Calculated properties

| compound | symmetry | case | method | computed bandgap energy [eV] |
|---|---|---|---|---|
| orthorhombic Ba4P2O | Cmce, #64 | (001) biaxial strain, ε∥ = +1%, ε⊥ = 0 | GGA-PBEsol | 0.92 |
| orthorhombic RhCu2 | Immm, #71 | - | MS1 | 0.00 |